First-principles data

scalar-relativistic Hartree-Fock predicts that a neutral F atom interacting with a neutral Nb atom in vacuum (lowest electronic state found, head-on collision, by centre-of-mass energy) (remark: not checked against measurements) has an apsis of the collision at 1000 eV of 0.4528 Å and an apsis of the collision at 3000 eV of 0.2959 Å.